Computed values

Q: What does MACE-MPA-0 (machine-learned potential) give for CaMgH4 (P21/m)?
A: The volume per atom is 10.8 A^3/atom.

Task: estimate the DFT-PBEsol result for a freestanding sheet of SnSSe.
Answer: m_e* 0.33 m₀

Task: estimate the DFT (LDA) result for CdSnO2 (Cm, #8).
Answer: calculated band gap 0.82 eV

Task: estimate the DFT-PBEsol result for Sn_Pt× in Pt2Sn3 (P63/mmc, #194) (30 atoms per supercell) (remark: doubtful).
Answer: mean density of states in a window of roughly ±0.4 eV centred on E_F 0.361 states/eV per atom

Q: What does DFT-PBEsol give for InAlO3 (Cm, #8)?
A: The volume per atom is 11.1 A^3/atom.

Q: What does DFT-PBE give for Cu_Fe in Fe (I4/mmm, #139) (substitution level 1/32)?
A: The lattice constant a is 2.426 Å, the c lattice constant is 3.685 Å, the average of the 12 shortest interatomic distances from the doping site is 2.519 Å and the volumetric strain based on volume per atom is 0.679 %.

Q: What does DFT-r2SCAN give for LaAlTa2O8 (Cm, #8)?
A: The volume per atom is 14.4 A^3/atom.

Q: What does PW91 give for ordered Hf0.5Zr0.5C (P4/mmm, #123)?
A: The mean density of states in a window of roughly ±0.2 eV centred on E_F is 0.139 states/eV per atom.

Task: estimate the DFT-r2SCAN result for the ordered Ta0.25Nb0.75Ru (010) surface (Cmmm, #65) (5.9 Å thick layer) (remark: doubtful).
Answer: mean density of states in a window of roughly ±0.2 eV centred on E_F 1.056 states/eV per atom

Task: estimate the LAK result for P_S (site 1 of 5) in Sn3S5Se (P3m1, #156) (substitution level 1/20).
Answer: total magnetic moment per cell 1 μ_B and maximum local spin moment 0.292 μ_B

Task: estimate the HSEsol result for N_O (6-fold site) in Sr2HfZrO6 (I4/m, #87) (substitution level 1/24).
Answer: calculated largest gap near E_F 3.851 eV, calculated HOMO-LUMO energy gap ΔE_HL 0.000 eV, total magnetic moment per cell 1 μ_B and maximum local spin moment 0.638 μ_B

Q: What does r2SCAN+D3(BJ) give for Vac_S× (site 3 of 8) in NbWMo2S8 (P1, #1) (24 atoms per supercell)?
A: The mean density of states in a window of roughly ±0.4 eV centred on E_F is 0.273 states/eV per atom.